DFT results

| Crystal | Space group | System | Theory | Remark | Result |
|---|---|---|---|---|---|
| layered hexagonal AlN (layers constrained to be planar) co-doped with 4.17% Hf on the cation sublattice and 4.17% C on the anion sublattice | - | 0 GPa, Al46Hf2C2N46 quasirandom supercell, single configuration | r2SCAN+rVV10 | the same calculation in HSE06 missed its lab check | computed bandgap (counting any defect levels) 3.7 eV |
| Ir(111)/w-ZnO(0001)/Ir(111) capacitor in short circuit | - | monodomain ferroelectric 8 cation layers thick, fcc Ir constrained to its in-plane lattice, abrupt interfaces | RPBE on r2SCAN+rVV10 geometries | not checked against measurements; carriers spilled into the film in r2SCAN+rVV10, so barriers and fields reflect a pinned band edge, not the interface | electric field in the film perpendicular to the interfaces (positive in the polarisation direction) 4.7 MV/cm |
| freestanding 2H-MoS2 monolayer with one Mo vacancy | - | - | dielectric-dependent range-separated hybrid r2SCAN | such values missed their lab check | (2-/-) defect level above the top of the valence band 2.43 eV; (2-/-) defect level below the bottom of the conduction band 0.32 eV; (-1/-2) transition level referenced to vacuum -4.22 eV |
| shorted FeCAP made of (001)-oriented Pca21 Hf0.5Zr0.5O2 and Mo(110) electrodes | - | 8 cation planes thick, ordered alloy, bcc Mo strained to fit the film, abrupt single-domain model, polarization counted from cubic fluorite, with 1/2 H added for each outermost cation at its top interface, polarized away from the top interface, planes counted from the interface that the polarization points away from | r2SCAN+rVV10 | not checked against measurements | layer-resolved out-of-plane cation–anion polar shift (cation layer 2) 0.27 Å; layer-resolved out-of-plane cation–anion polar shift (cation layer 3) 0.28 Å; layer-resolved out-of-plane cation–anion polar shift (cation layer 4) 0.29 Å; layer-resolved out-of-plane cation–anion polar shift (cation layer 5) 0.29 Å; layer-resolved out-of-plane cation–anion polar shift (cation layer 6) 0.29 Å; layer-resolved out-of-plane cation–anion polar shift (cation layer 7) 0.29 Å |
| the gas-phase dissociative electron attachment e⁻ + CF3CHFCHF2 → CF3CHFCHF⁻ (rearranged) + F | - | parent molecule: 1,1,1,2,3,3-hexafluoropropane | ωB97M-V//ωB97X-D3(BJ) | not checked against measurements | thermochemical threshold at 0 K 2.30 eV |
| clean (110) surface of IrO2 | - | etch step CF4(g) → CF3 (on 1 Ir and 1 O) + F (on 1 Ir) (CF4 breaking its C-F bond), surface area of 1.20 nm² per cell | transition-state theory on rev-vdW-DF2//r2SCAN+rVV10 | not checked against measurements; a structure isn't fully relaxed | log10 of the pseudo-first-order rate constant in s⁻¹ per free site, from the gas at 1 Torr and 25 °C -16.4; log10 of the pseudo-first-order rate constant in s⁻¹ per free site, from the gas at 1 Torr and 250 °C -8.5; log10 of the pseudo-first-order rate constant in s⁻¹ per free site, from the gas at 1 Torr and 600 °C -4.1; log10(k/s⁻¹) from the adsorbed state at 25 °C -10.3; log10(k/s⁻¹) from the adsorbed state at 250 °C -0.6; log10(k/s⁻¹) from the adsorbed state at 600 °C 4.6 |
| the gas-phase dissociative ionization e⁻ + ScCl3(NHMe2) → ScCl3⁺ + HNMe2 + 2 e⁻ | - | - | ωB97M-V//ωB97X-D3(BJ) | not checked against measurements | thermochemical threshold at 0 K 12.73 eV |
| gallium nitride | - | point defect Re_Ga | DD-RSH-CAM | - | no-phonon line energy for hole trapping by the defect in charge state +1 2.43 eV; Franck–Condon shift for hole capture at charge +1 0.55 eV; mean phonon energy Eph for capture of a hole by the +1 charge state 77 meV; lower-bound Huang-Rhys factor for capture of a hole by the defect with charge +1 7.2; crossing-point barrier for nonradiative multiphonon hole capture by the center in charge state +1 1.59 eV; free-to-bound emission peak (radiative hole capture, initial q = +1) 1.87 eV |
| aqueous conversion of [Nb(O2)2(OH)(H2O)3] (distorted dodecahedral, singlet, ligand bound by 4 O) to [Nb(HO2)(O2)(OH)2(H2O)2] (pentagonal bipyramidal, singlet, ligand bound by 3 O, protonated at O) | - | balanced by liquid water; ligand, in any protonation state: peroxide | LC-ωPBE-D3(BJ)/SMD//B3LYP-D4 with no outer waters | not checked against measurements | standard Gibbs energy difference (products − reactants) at 25 °C 16.8 kJ/mol |
| chlorinated m-HfO2(-111) with 9.2 Cl/nm² | - | reaction Hf(dmae)2* + 2 Cl* → Hf vacancy + HfCl2(dmae)2(g) (dmae = 2-dimethylaminoethoxide) at a top Hf atom (originally bonded to 4 O and 3 Cl), surface area of 1.31 nm² per cell | rev-vdW-DF2//r2SCAN+rVV10 | not checked against measurements; includes the strain of a crowded layer; may include a rearrangement of the surface | energy change on desorption of the etch product 1.78 eV |
| amorphous Si3N4 with 4.3 NH2 and 4.3 NH per 100 Å² of surface | - | reaction [C5HF6O2]* + MoCl5 → Cl* + [C5HF6O2]MoCl4 at a full inhibitor layer of hexafluoroacetylacetone (enol) (bound by Hhfac + NH2* → C5HO2F6* + NH3; 1.7 per nm²), A = 1.16 nm² per cell | HSE06-D3(BJ)//r2SCAN+rVV10 | not checked against measurements; its edge-sharing tetrahedra may be unusually reactive; one patch of a glass that a learned potential made; the slab has a lower form | reaction energy to the adsorbed products, relative to the separated reactants -0.31 eV; overall energy change of reaction from isolated reactants to isolated products -0.08 eV |
| electron-impact ion-pair formation from gas-phase RhCl(CO)3 producing RhCl(CO)2⁻ and CO⁺ | - | - | B2GP-PLYP-D3(BJ)//ωB97X-D3(BJ) | not checked against measurements | thermochemical threshold at 0 K 12.97 eV |
| amorphous In2O3 | - | In atom (bonded to 5 O at 2.07 to 2.34 Å), defect-free, quenched sample 1 | LAK on r2SCAN geometries | such values missed their lab check, which had only other elements; a learned potential made the glass | ¹¹⁵In NQCC (C_Q) -149 MHz |
| O vacancy near the interface of SiO2 on Si0.75Ge0.25(110) at the in-plane lattice constant of Si | - | in a-SiO2, 3.4 Å from interface 2, site bonded to 2 Si, EF at the Si0.75Ge0.25 VBM, referenced to molecular O2 | r²SCAN | one site in one model; not checked against measurements | formation energy for a defect charge of +2 6.58 eV; formation energy for a defect charge of 0 5.33 eV |
| gaseous Al(N(CH3)2)2(CH3O) | - | partial pressure 10 Pa in 100 Pa of N2 | unimolecular rate theory on r2SCAN-D4//PBE0-D3(BJ) | the same calculation in ωB97M-V missed its lab check on main-group rates | base-10 logarithm of the total one-step unimolecular dissociation rate in s⁻¹ at 100 °C -9.6; base-10 logarithm of the total one-step unimolecular dissociation rate in s⁻¹ at 200 °C -4.9; base-10 logarithm of the total one-step unimolecular dissociation rate in s⁻¹ at 300 °C -1.7; base-10 logarithm of the total one-step unimolecular dissociation rate in s⁻¹ at 400 °C 0.5; T(k_tot = 0.01 s⁻¹) for one-step unimolecular decomposition 290 °C |
| the reaction CH2NH* → CH2* + NH* on Si-terminated TaSi2(10-12) | - | - | RPBE//rev-vdW-DF2 | the surface itself rearranges | activation barrier relative to the adsorbed reactant 1.05 eV; Ea,app (from the gas-phase reactant) -0.14 eV |
| elementary step cyclo[CH(O)CHCH2CHCHCH]* → cyclo[CH(O)CHCHCHCHCH]* + H* on the Ir(111) surface | - | - | r2SCAN+rVV10//rev-vdW-DF2 | not checked against measurements | reaction energy with each species adsorbed separately -0.38 eV |
| reaction AlH2(Cp)* → AlH2* + (Cp)* on Al-terminated Al3Ti(110) | - | - | optB88-vdW//rev-vdW-DF2 | the same calculation in rev-vdW-DF2 missed its lab check; the saddle is mainly another motion than the bond's breaking | activation barrier relative to the adsorbed reactant 0.76 eV; Ea,app (from the gas-phase reactant) -1.43 eV |
| A-type lanthana | - | O_i–Zr_La center, charge -1, C3 but nearly C3v symmetry, atom: the defect's O, with 1 Zr, 6 O and 3 La as neighbours | r²SCAN | - | highest single-atom vibrational wavenumber with all other atoms frozen 653 cm⁻¹; second-highest vibrational wavenumber from the single-atom partial Hessian (all other atoms frozen) 287 cm⁻¹; Einstein wavenumber along the softest principal axis (all other atoms fixed) 285 cm⁻¹ |
| dissociation of gaseous Ni(CO)3 into Ni(CO)2 and CO | - | - | B2GP-PLYP-D3(BJ)//ωB97X-D3(BJ) | not checked against measurements | dissociation energy at 0 K 1.72 eV |
| amorphous Ga2O3 (a-Ga2O3) | - | O atom (bonded to 3 Ga; to 4 Ga without the defect; 2.68 Å from the defect) at interstitial H (charge -1; as a hydroxyl; nearest metals Ga at 2.4 Å, Ga at 2.5 Å, Ga at 2.5 Å, Ga at 2.6 Å and Ga at 2.7 Å) | r²SCAN | not checked against measurements; a learned potential made the glass; metals trap two of the electrons, and in HSE06 such forms are almost never as stable as charge +1; includes a lasting rearrangement of the glass; without the cell's charged background, about 0.2 eV higher per unit of positive charge; with the core hole its sign may differ | initial-state O 1s core-level binding energy shift relative to the O average in the defect-free film 0.13 eV; initial-state oxygen 1s core-electron binding energy minus that of the same atom without the defect 0.07 eV |
| clean (111) surface of copper | - | reaction RuO4 → RuO3* + O* at a full inhibitor layer of benzotriazole (bound by benzotriazole → C6H4N3* + ½ H2; 4.7 per nm²), A = 1.48 nm², P = 10 Pa | transition-state theory on r2SCAN+rVV10 | not checked against measurements; from a constrained structure, not a true saddle; the adsorbed precursor is ionized, so this holds only at about one per cell; the inhibitors move aside, over an unknown barrier; the rate leaves out the wait in a deeper state, so may be far too fast; the top may be a constrained point on the way into the layer; with estimated vibrations | log10 of the frequency factor for reaction of the adsorbed molecule in s⁻¹ at 250 °C 12.1; log10 of the rate constant from the adsorbed state in s⁻¹ at 250 °C -1.5 |
| tetragonal Ge2 Ni2 Y1 | I4/mmm | - | RPBE | not checked against measurements | (ħω_p,a)² 17.2 eV²; ħ²ω_p² (Drude, E ∥ c) 29.2 eV² |
| an isolated pair of neutral O and F atoms | - | lowest electronic state found, head-on collision, by centre-of-mass energy | scalar-relativistic PBE0 | not checked against measurements | minimum internuclear distance at a collision energy of 1 eV 1.047 Å; minimum internuclear distance at a collision energy of 3 eV 0.997 Å; minimum internuclear distance at a collision energy of 10 eV 0.896 Å; minimum internuclear distance at a collision energy of 100 eV 0.591 Å; minimum internuclear distance at a collision energy of 300 eV 0.4315 Å; minimum internuclear distance at a collision energy of 1000 eV 0.2652 Å |